First-principles data

With DD-PBE0 on HSE06 geometries, we obtain for Zr-site Fe (Fe$_\text{Zr}$) in monoclinic zirconium(IV) oxide (P2$_1$/c, monoclinic) (charge 0, spin 2, about C1 symmetry, nucleus: O with 1 Fe at 2.03 Å and 2 Zr at 2.08 to 2.14 Å, 2.03 Å from the atom with the most spin) (remark: the ground state is unsure) an isotropic ¹⁷O hyperfine coupling a of -19.0 MHz, an axial ¹⁷O hyperfine coupling b (A∥ = a + 2b) of -4.10 MHz, a quadrupole coupling eQVzz/h of ¹⁷O of -2.74 MHz and a net spin on the atom (in its Voronoi cell) of 0.166 electrons.